Simulation summary

With the learned potential PET-MAD, at its own relaxed structure and not DFT's, we obtain for monoclinic BeN3Ti2 (P2/m, No. 10) a MLIP-relaxed volume of 9.12 Å³ per atom, a MLIP formation energy (MLIP-relaxed structures) of -1.578 eV/atom and a ML-potential decomposition energy (negative if stable, all structures relaxed with the same potential) of 69 meV atom⁻¹.

Calculations on orthorhombic H5LiNi3 (Cmcm, No. 63) with r2SCAN yield a ρ_calc of 5.39 g/cc, an energy above the lowest-energy combination of other phases of 30 meV atom⁻¹, a cohesive energy of the solid of 3.16 eV/atom and a total density of states (TDOS) at EF of 0.24 per eV per atom.

With HSEsol, we obtain for hexagonal BaOTeZn (P63mc, No. 186) an atomic volume of 25.1 Å³ per atom.

Calculations on rhombohedral ordered RbLuTe0.5S1.5 (R3m, No. 160) with mBJ yield a band gap calculated with the modified Becke–Johnson potential of 1.85 eV.